[harmonic transition-state theory on RPBE//rev-vdW-DF2] Al(CH3)3* ⟶ Al(CH3)2* + CH3* on Al/Ni-terminated NiAl(110) with a prior CH3 areal density of 5.3 per nm², 0.94 nm² of surface per periodic cell (remark: the saddle has no imaginary mode on a rigid slab): log10 of the reverse rate constant in s⁻¹ at 300 °C, per site at unit coverages = 8.1